According to rSCAN, tetragonal Hf3CO2 (I4/mmm) has a mean density of states in a window of roughly ±0.2 eV centred on EF of 0.334 states/eV per atom.

According to GGA-PBEsol, thortveitite-type In2Si2O7 (uniaxially strained by -2% along [001]) has a calculated band-gap energy of 2.9 eV.

At the r2SCAN+rVV10 level, tetragonal AuSr2O4 (I4/mmm) shows a mean density of states in a window of roughly ±0.2 eV centred on EF of 0.073 states/eV per atom.

At the r2SCANh level, InGaAl2N4 (Amm2) (-0.5% biaxial strain in the (001) plane) shows a calculated Eg^dir of 2.832 eV.

According to GGA-PBEsol, BiIn (P4/mmm) has a minimum optical phonon frequency ω_min at the Γ point (imaginary modes negative) of 12.80 1/cm.

At the GGA-PBEsol level, rock-salt YN (Fm-3m) (+1.5% biaxial strain in the (001) plane, other dimensions held) (remark: without LO-TO splitting) shows a highest phonon wavenumber at q = 0 (without LO–TO splitting) of 212 1/cm.

At the HSE level, CaPbSn2Te4 (P2/m) (remark: doubtful) shows a directional harmonic mean hole mass ⟨1/mh*⟩⁻¹ of 0.090 m_e.

According to OFR2, tetragonal InZrSc (I4mm) has a mean density of states in a window of roughly ±0.2 eV centred on EF of 0.663 states/eV per atom and an average Fermi velocity of 3.727 10⁵ m/s.